Computed values

According to PBEsol+DMFT, MoPO4 [Cmcm] (remark: not the ground state) has a largest long-lived d-shell local moment in the paramagnetic state of 2.843 Bohr magnetons and a largest equal-time local magnetic moment of any d shell of 2.990 Bohr magnetons.
According to WC, GeSiC(110) surface [I41md] (thickness t = 7.1 Å) (remark: doubtful: it includes the strain energy of another functional's geometry) has a γ_surf of 1.20 J/m^2.
At the SCAN+rVV10 level, a silver atom occupying a magnesium lattice site (Ag_Mg) in MgYAu2 [P63/mmc] (1 of 8 replaced) (remark: doubtful: it includes the strain energy of another functional's geometry) shows an energy of substitution of 1.04 eV.
At the rev-vdW-DF2 level, CaCu2Al [R3m] (remark: doubtful: it includes the strain energy of another functional's geometry) shows an E_f of -0.18 eV per atom.
According to r²SCAN+SOC, Ca2LaIr [Pnma] has an E_f of -0.40 eV per atom.
According to DFT (r2SCAN), Mn2Sn3O8 [C2/m] has an a of 10.28 Å, a lattice parameter b of 6.206 Å and a cell length c of 5.386 Å.
According to hybrid DFT (HSE06), neutral zirconium on the molybdenum site (Zr_Mo) in Zr4MoIn3 [P4/mmm] (32-site supercell, all Δμ = 0 relative to the elemental phases) (remark: doubtful: it includes the strain energy of another functional's geometry) has a formation energy of 0.89 eV.
At the AM05 level, the (11-20) surface of CsMnBiCl6 [P312] (10.2 Å film) (remark: doubtful: it includes the strain energy of another functional's geometry) shows a γ_surf of 0.16 J/m^2.
According to DFT (r2SCAN), the (11-20) surface of CsTlO2 [R-3m] (3.5 Å film) has a γ_surf of 0.21 J/m^2.
At the vdW-DF-C09 level, TiV3 [Cmcm] (remark: doubtful: it includes the strain energy of another functional's geometry) shows an E_f of 0.06 eV per atom.
According to rSCAN, BeSiP2 [Pmn21] has an average electron effective mass of 0.34 m_0.
According to mBEEF, a (001) film of NiCu (about 12 Å thick, with Ag for the outermost Cu) has a total magnetic moment per atom of 0.32 Bohr magnetons per atom.